Calculated properties

Mn₆TeSe₅ (#155); PBE; max. atomic spin moment ms: 4.038 Bohr magnetons
CrSb (#194), 7.5 GPa; TPSS; net magnetic moment μ: 1.19 μB per atom
ZnO (#194); rigid-ion Morse (force field) (remark: doubtful: it includes the strain energy of another functional's geometry); total energy per atom referenced to the wurtzite (B4) structure: 338.7 meV per atom
InGaN₂ (#156), +2% axial strain in the [11-20] direction; PBE; V/N: 14.0 Å³/atom